gas-phase dissociative electron attachment e⁻ + MnCp(OH) → MnCp⁻ + OH
functional: PBE0-D3(BJ)//ωB97X-D3(BJ)
remark: not checked against measurements
thermochemical reaction threshold ΔE(0 K): 3.50 eV

gas-phase dissociative ionization e⁻ + AsH2(NMe2) → AsH(NMe2)⁺ + H + 2 e⁻
functional: PBE0-D3(BJ)//ωB97X-D3(BJ)
remark: not checked against measurements
thermochemical reaction threshold ΔE(0 K): 9.56 eV

Si(CF3)⁺ (rearranged) + Cl + 2e⁻ channel in the electron ionization of gas-phase Si(CF3)Cl
functional: CCSD(T)//ωB97X-D3(BJ)
remark: not checked against measurements
thermochemical reaction threshold ΔE(0 K): 11.03 eV

gas-phase ion-pair formation e⁻ + SnCl2(NEt2) → SnCl2⁻ + NEt2⁺ (rearranged) + e⁻
functional: ωB97M-V//ωB97X-D3(BJ)
remark: not checked against measurements
thermochemical reaction threshold ΔE(0 K): 4.54 eV

gas-phase dissociative electron attachment e⁻ + GeMeCl3 → GeCl3⁻ + CH3
functional: CCSD(T)//ωB97X-D3(BJ)
remark: not checked against measurements
thermochemical reaction threshold ΔE(0 K): -0.42 eV

electron-impact cracking of TaHF3 gas to TaF3⁺ + H + 2e⁻
functional: r2SCAN-D4//ωB97X-D3(BJ)
remark: not checked against measurements
thermochemical reaction threshold ΔE(0 K): 10.73 eV

gas-phase dissociative electron attachment e⁻ + Zr(MeCp)2Me(OMe) → Zr(MeCp)2(OMe) + CH3⁻
functional: ωB97M-V//ωB97X-D3(BJ)
remark: not checked against measurements
thermochemical reaction threshold ΔE(0 K): 2.49 eV

gas-phase ion-pair formation e⁻ + Hacac → CH3C(OH)CHCO⁺ + CH3⁻ + e⁻, parent molecule: acetylacetone (enol)
functional: ωB97M-V//ωB97X-D3(BJ)
remark: not checked against measurements
thermochemical reaction threshold ΔE(0 K): 9.92 eV

gas-phase dissociative electron attachment e⁻ + As(OMe)2 → As(OMe)⁻ + OCH3
functional: B2GP-PLYP-D3(BJ)//ωB97X-D3(BJ)
remark: not checked against measurements
thermochemical reaction threshold ΔE(0 K): 2.24 eV

dipolar dissociation (DD) channel e + SbOCl3 → Cl⁻ + [SbOCl2]⁺ + e (gas phase, rearranged cation)
functional: CCSD(T)//ωB97X-D3(BJ)
remark: not checked against measurements
thermochemical reaction threshold ΔE(0 K): 8.62 eV

gas-phase dissociative ionization e⁻ + SiCpH → SiH⁺ + Cp + 2 e⁻
functional: CCSD(T)//ωB97X-D3(BJ)
remark: not checked against measurements
thermochemical reaction threshold ΔE(0 K): 10.99 eV

gas-phase dissociative ionization e⁻ + n-C3F7I → CF2ICF2⁺ + CF3 + 2 e⁻, parent molecule: heptafluoro-1-iodopropane
functional: B2GP-PLYP-D3(BJ)//ωB97X-D3(BJ)
remark: this method's mean absolute error is over its lab check's limit
thermochemical reaction threshold ΔE(0 K): 12.24 eV

the gas-phase dissociative electron attachment e⁻ + AlCl(OiPr) → AlCl⁻ + OiPr
functional: B2GP-PLYP-D3(BJ)//ωB97X-D3(BJ)
remark: not checked against measurements
thermochemical reaction threshold ΔE(0 K): 2.87 eV

gas-phase dissociative electron attachment e⁻ + Ir(hfac)(CO)2 → Ir(CO)2⁻ + hfac, hfac: hexafluoroacetylacetonato
functional: ωB97M-V//ωB97X-D3(BJ)
remark: not checked against measurements
thermochemical reaction threshold ΔE(0 K): 2.91 eV

Fe⁺ production in the gas phase through e⁻ + FeCl → Fe⁺ + Cl + 2e⁻
functional: ωB97M-V//ωB97X-D3(BJ)
remark: not checked against measurements; a ground state's spin is unsure
thermochemical reaction threshold ΔE(0 K): 11.41 eV

gas-phase dissociative electron attachment e⁻ + PCl2(NEtMe) → PCl(NEtMe)⁻ + Cl
functional: CCSD(T)//ωB97X-D3(BJ)
remark: not checked against measurements
thermochemical reaction threshold ΔE(0 K): 2.19 eV

gas-phase ion-pair dissociation e⁻ + WOF → WO⁺ + F⁻ + e⁻
functional: r2SCAN-D4//ωB97X-D3(BJ)
remark: not checked against measurements
thermochemical reaction threshold ΔE(0 K): 10.62 eV

gas-phase reaction e + TiCl3(OSiH3) → SiH3O⁺ + TiCl3⁻ + e (ion-pair formation, rearranged cation)
functional: PBE0-D3(BJ)//ωB97X-D3(BJ)
remark: not checked against measurements
thermochemical reaction threshold ΔE(0 K): 8.82 eV

gas-phase dissociative electron attachment e⁻ + HfCl3(SMe) → HfCl3⁻ + SMe
functional: CCSD(T)//ωB97X-D3(BJ)
remark: not checked against measurements
thermochemical reaction threshold ΔE(0 K): 2.43 eV

the gas-phase dissociative ionization e⁻ + SiMe2I2 → SiMe2I + I⁺ + 2 e⁻
functional: r2SCAN-D4//ωB97X-D3(BJ)
remark: not checked against measurements
thermochemical reaction threshold ΔE(0 K): 13.56 eV

the gas-phase dissociative electron attachment e⁻ + Si(OMe)3(OtBu) → Si(OMe)3⁻ + OtBu
functional: PBE0-D3(BJ)//ωB97X-D3(BJ)
remark: not checked against measurements
thermochemical reaction threshold ΔE(0 K): 3.83 eV

dissociative electron attachment to gas-phase WH3 yielding WH2⁻ + H
functional: ωB97M-V//ωB97X-D3(BJ)
remark: not checked against measurements
thermochemical reaction threshold ΔE(0 K): 2.19 eV

the gas-phase dissociative ionization e⁻ + C2H5F → C2H5⁺ + F + 2 e⁻, parent molecule: fluoroethane
functional: ωB97M-V//ωB97X-D3(BJ)
thermochemical reaction threshold ΔE(0 K): 12.82 eV

dissociative electron attachment to gas-phase RuFCl3 yielding RuFCl2⁻ + Cl
functional: ωB97M-V//ωB97X-D3(BJ)
remark: not checked against measurements; a ground state's spin is unsure
thermochemical reaction threshold ΔE(0 K): -1.31 eV

dissociative electron ionisation of an isolated AlH(NCO) molecule giving neutral Al(NCO), H⁺ and 2 outgoing electrons
functional: B2GP-PLYP-D3(BJ)//ωB97X-D3(BJ)
remark: not checked against measurements
thermochemical reaction threshold ΔE(0 K): 15.12 eV

gas-phase dissociative ionization e⁻ + CMe → C⁺ + CH3 + 2 e⁻
functional: r2SCAN-D4//ωB97X-D3(BJ)
remark: not checked against measurements
thermochemical reaction threshold ΔE(0 K): 15.31 eV

dissociative electron attachment to gas-phase SnF2 yielding SnF⁻ + F
functional: B2GP-PLYP-D3(BJ)//ωB97X-D3(BJ)
remark: not checked against measurements
thermochemical reaction threshold ΔE(0 K): 4.16 eV

gas-phase dissociative ionization e⁻ + tBuOH → (CH3)2COH⁺ + CH3 + 2 e⁻, parent molecule: tert-butanol
functional: ωB97M-V//ωB97X-D3(BJ)
thermochemical reaction threshold ΔE(0 K): 9.66 eV

electron-impact cracking of VOCl3 gas to VOCl2⁺ + Cl + 2e⁻
functional: CCSD(T)//ωB97X-D3(BJ)
remark: not checked against measurements; some of this molecule's thresholds have a large triples correction
thermochemical reaction threshold ΔE(0 K): 13.14 eV

gas-phase dissociative electron attachment e⁻ + BMeBr2 → BMeBr⁻ + Br
functional: CCSD(T)//ωB97X-D3(BJ)
remark: not checked against measurements
thermochemical reaction threshold ΔE(0 K): 3.46 eV

gas-phase ion-pair dissociation e⁻ + FeH2(CO)4 → FeH(CO)4⁺ + H⁻ + e⁻
functional: ωB97M-V//ωB97X-D3(BJ)
remark: not checked against measurements; far from the other functionals; the double hybrid and the other functionals disagree
thermochemical reaction threshold ΔE(0 K): 9.68 eV

the gas-phase dissociative ionization e⁻ + AlH(nBu) → AlH⁺ + nBu + 2 e⁻
functional: B2GP-PLYP-D3(BJ)//ωB97X-D3(BJ)
remark: not checked against measurements
thermochemical reaction threshold ΔE(0 K): 9.88 eV